Calculated properties

When Li2Mn3O7 in P-1 is calculated with PBEsol+DMFT at 600 K, the DMFT fractional weight of one magnetic ion species in the states at the poorer gap edge is 55 %.

We ran PBEsol+DMFT at 600 K on Li₃MnSbO₆ in C2, No. 5 and found that its DMFT fractional weight of one magnetic ion species in the states at the poorer gap edge is 68 %.

We ran PBEsol+DMFT at 600 K on trirutile LiFe₂F₆ in P4₂nm, No. 102 and found that its DMFT fractional weight of one magnetic ion species in the states at the poorer gap edge is 93 %.

When iron pyroborate (Fe₂B₂O₅) in P-1, No. 2 is calculated with PBEsol+DMFT at 600 K, the DMFT fractional weight of one magnetic ion species in the states at the poorer gap edge is 60 %.

When Li₄Ti₉O₂₀ in I4₁/a, No. 88 is calculated with r2SCAN+DMFT at 600 K, the DMFT fractional weight of one magnetic ion species in the states at the poorer gap edge is 0.00 %.

When Ag₃F₈ in P2₁/c, No. 14 is calculated with r2SCAN+DMFT at 600 K, the DMFT fractional weight of one magnetic ion species in the states at the poorer gap edge is 4 %.

We ran PBEsol+DMFT at 600 K on nickel orthosilicate spinel and found that its DMFT fractional weight of one magnetic ion species in the states at the poorer gap edge is 56 %.

We ran PBEsol+DMFT at 600 K on grattarolaite (Fe₃O₃(PO₄)) in R3m, No. 160 and found that its DMFT fractional weight of one magnetic ion species in the states at the poorer gap edge is 43 %.

We ran r2SCAN+DMFT at 600 K on Ca₂TaMoO₆ in P2₁/c, No. 14 (double counting: following, bands: r2scan, kelvin: 600) and found that its DMFT fractional weight of one magnetic ion species in the states at the poorer gap edge is 64 %.

We ran r2SCAN+DMFT at 600 K on CaMo₂O₄ in Fd-3m, No. 227 and found that its DMFT fractional weight of one magnetic ion species in the states at the poorer gap edge is 85 %.

When MgNi₄O₅(O₂)₂ in P2/c, No. 13 is calculated with r2SCAN+DMFT at 600 K, the DMFT fractional weight of one magnetic ion species in the states at the poorer gap edge is 4 %.

When FeAlF₅ in Immm, No. 71 is calculated with PBEsol+DMFT at 600 K, the DMFT fractional weight of one magnetic ion species in the states at the poorer gap edge is 94 %.

We ran r2SCAN+DMFT at 600 K on Ni5O8 in R-3m and found that its DMFT fractional weight of one magnetic ion species in the states at the poorer gap edge is 1 %.